slab model of the monoclinic HfO2 (011) surface (P21/c, free-standing, 8 cation layers), at +1.5% biaxial strain, bare by one-shot HSE06 on r2SCAN+rVV10 orbitals and geometries (remark: not checked against measurements; the k-mesh can miss a band edge) -> ionisation energy (mean of both faces) 7.03 eV, electron affinity (mean of both faces) 1.62 eV, theoretical band gap (counting any surface states) 5.41 eV
isolated slab with 4 metal-atom layers built from bulk ferroelectric Pca21 ZrO2 in the (111) orientation, polar axis c, with 1 × (OH⁻ added on the positive face and H⁺ added on the negative face) per 46 Å² cell by r2SCAN+rVV10 (remark: the same calculation in HSE06 missed its lab check; sensitive to the arrangement of H; the k-mesh can miss a band edge) -> ionisation energy (from the bulk band edge, polarization's positive face) 6.87 eV, ionisation energy (from the bulk band edge, polarization's negative face) 6.53 eV